Simulation summary

Calculations on CuYS2 in Pnma, no. 62 with derived from AMSET without the carriers' screening of phonons (r2SCAN's bands fitted to HSE06's, with spin-orbit coupling), and from the phonons' Boltzmann equation (r2SCAN) yield a peak figure of merit with electrons at 600 K for the lattice scaled from 300 K of 0.556. Calculations on Ba3AsP2(11-20) in P-62m, no. 189 with r2SCAN+rVV10 yield a surface energy of 0.69 J/m2. Calculations on Au2Ta4O11 in Cc with DFT-r2SCAN yield a density of 10.23 g/cm³, an energy above competing phases of 148 meV/atom and a cohesive energy of 6.52 eV/atom. With DFT-r2SCAN, we obtain for WY6O12 in R-3, no. 148 a lattice thermal conductivity along a at 300 K by the Boltzmann equation in r2SCAN of 4.09 W/(m K), a lattice thermal conductivity along b at 300 K by the Boltzmann equation in r2SCAN of 4.09 W/(m K), a lattice thermal conductivity along c at 300 K by the Boltzmann equation in r2SCAN of 5.41 W/(m K), a free path beyond which half of the heat is carried at 300 K by the Boltzmann equation in r2SCAN of 42.6 nm, a mean lattice thermal conductivity with one isotope of each element at 300 K by the Boltzmann equation in r2SCAN of 4.53 W/(m K) and a share of the heat-carrying phonons' scattering that is by four-phonon collisions at 300 K by the Boltzmann equation in r2SCAN of 8.1 %. Calculations on AuSrBaSi3(110) in Fmmm, no. 69 with DFT-r2SCAN yield a work function of 2.98 eV. Calculations on SrBa2SeO6 in Fm-3m, no. 225 with DFT-r2SCAN yield a calculated band gap of 3.40 eV. With DFT-r2SCAN, we obtain for Al3NiMg in P4/mmm, no. 123 a formation energy of -0.26 eV/atom. With G0W0 from r2SCAN, we obtain for W2Si in Fddd a lifetime of electrons at 2 eV by G0W0 of 7.6 fs, an inelastic mean free path of electrons at 2 eV by G0W0 of 2.1 nm, an inelastic mean free path of electrons at 5 eV by G0W0 of 0.7 nm, a lifetime of holes at 2 eV by G0W0 of 7.7 fs and an inelastic mean free path of holes at 2 eV by G0W0 of 2.7 nm. With DFT-r2SCAN, we obtain for Sn3Fe2CdCu6S12 in I-4, no. 82 a free path beyond which half of the heat is carried at 300 K by the Boltzmann equation in r2SCAN of 144.3 nm and a share of the heat-carrying phonons' scattering that is by four-phonon collisions at 300 K by the Boltzmann equation in r2SCAN of 17.1 %. With r2SCAN+DMFT at 600 K with a fixed double counting, we obtain for L21 AlTiCo2 (remark: with mostly assumed scattering) a paramagnet's electronic thermal conductivity at 600 K by DMFT of 14.8 W/(m K). With r2SCAN+rVV10, we obtain for In4PdCa(150) in Cmcm, no. 63 a surface energy of 0.95 J/m2. Calculations on Al4Mo2Zr(001) in I4/mmm, no. 139 with DFT-r2SCAN yield a work function of 3.88 eV.